Calculated properties

According to r²SCAN, a carbon–fluorine defect pair (C(O)–F(i)) in monoclinic hafnia (remark: the host may rearrange around C_O–F_i(-1); C_O–F_i can rearrange into a lower defect) has a metastable (2-/-) CTL above the VBM of 3.35 eV.